At the r2SCAN level, orthorhombic PtCu2Al3 intermetallic (Fmm2) shows a ρ of 7.942 g/cm³, an average nearest-neighbor distance of 2.442 Å, a cell length a of 4.653 Å, a b of 8.342 Å, a c-axis lattice parameter of 8.686 Å and a mean distance d_avg of the 13 nearest atoms from the Pt site of 2.809 Å. According to PBEsol, MgCuO2 (P3m1) has a ρ of 4.579 g/cm³, an average nearest-neighbor distance of 2.013 Å, a cell length a of 3.498 Å, a c-axis lattice parameter of 12.31 Å and a mean distance d_avg of the 4 nearest atoms from the Cu site of 2.021 Å. As measured, LiYO2 (I41/amd) has a = 4.44, c = 10.3 Å (tetragonal, powder, metastable, quenched from above 900 C). As measured, LiYO2 (phase not stated) has a density of 4.12 g/cm³. At the PBEsol level, tetragonal LiYO2 shows a ρ of 4.233 g/cm³, an average nearest-neighbor distance of 2.223 Å, a cell length a of 4.407 Å, a c-axis lattice parameter of 10.33 Å and a mean distance d_avg of the 6 nearest atoms from the Y site of 2.246 Å. At the PBE level, rhombohedral BAl5N6 (R32) shows a ρ of 3.231 g/cm³, an average nearest-neighbor distance of 1.737 Å, a cell length a of 5.404 Å, a c-axis lattice parameter of 14.01 Å and a mean distance d_avg of the 5 nearest atoms from the B site of 1.975 Å. According to r2SCAN, ZrGeO4 (Pmmn) has a ρ of 5.902 g/cm³, an average nearest-neighbor distance of 1.938 Å, a cell length a of 3.329 Å, a b of 3.531 Å, a c-axis lattice parameter of 10.91 Å and a mean distance d_avg of the 4 nearest atoms from the Ge site of 1.899 Å. At the r2SCAN level, orthorhombic ordered Ge0.5Sn0.25Si0.25O2 (Pmmm) shows a ρ of 5.986 g/cm³, an average nearest-neighbor distance of 1.865 Å, a cell length a of 2.914 Å, a b of 6.322 Å, a c-axis lattice parameter of 6.326 Å and a mean distance d_avg of the 6 nearest atoms from the Ge site of 1.905 Å. At the PBEsol level, orthorhombic YCuNi4 intermetallic (Cmmm) shows a ρ of 8.093 g/cm³, an average nearest-neighbor distance of 2.453 Å, a cell length a of 4.784 Å, a b of 8.449 Å, a c-axis lattice parameter of 3.931 Å and a mean distance d_avg of the 8 nearest atoms from the Cu site of 2.444 Å. Experimentally, unstrained InP (cubic, F-43m) has a density of 4.81 g/cm³ (300 K). According to PBE, zinc-blende InP (F-43m) (-1% uniaxial strain along [110]) has a ρ of 4.599 g/cm³, an average nearest-neighbor distance of 2.573 Å, a shortest In nearest-neighbour distance of 2.573 Å, a first-shell In bond distance (max.) of 2.579 Å and a mean lateral strain ε_lat of 0.264 %. According to PBE, Pb2NbTiO6 (P4/mmm) has a ρ of 8.262 g/cm³, an average nearest-neighbor distance of 2.157 Å, a cell length a of 4.030 Å, a c-axis lattice parameter of 8.057 Å and a mean distance d_avg of the 6 nearest atoms from the Nb site of 2.019 Å. Measurements on Fe3Ge (Pm-3m) find a = 3.66 Å (cubic L1_2 (ε1)). According to PBEsol, L12 Fe3Ge has a ρ of 8.663 g/cm³, an average nearest-neighbor distance of 2.534 Å, a cell length a of 3.584 Å and a mean distance d_avg of the 12 nearest atoms from the Ge site of 2.534 Å. At the PBEsol level, Fe3Co3O8 (R-3m) shows a ρ of 5.856 g/cm³, an average nearest-neighbor distance of 1.885 Å, a cell length a of 5.709 Å, a c-axis lattice parameter of 14.24 Å and a mean distance d_avg of the 6 nearest atoms from the Fe site of 1.990 Å. According to PBE, orthorhombic PtPd2 intermetallic (Cmmm) has a ρ of 14.71 g/cm³, an average nearest-neighbor distance of 2.784 Å, a cell length a of 3.952 Å, a b of 11.81 Å and a c-axis lattice parameter of 3.945 Å.